Sn-N cleavage by F⁻(aq) in Sn(OH)3-NHSn(OH)3 (oxidized Sn nitride surface, cluster model) (extra explicit waters: 3, etchant: 1 M, path: new group binds to the metal first) was studied in LC-ωPBE-D3(BJ)/SMD//B3LYP-D4 (remark: this method missed its lab check; the change with temperature is unreliable; the metal has fewer neighbors than in many solids, so may react far more easily than its film; the metal may hold too few waters; ωB97M-V's barriers on metals are below measured ones; forms with a further bridge, which can be much lower, were left out), where its log10 of the pseudo-first-order Eyring rate constant per bond in s⁻¹ at 80 °C and 1 mol/L etchant equals 2.8.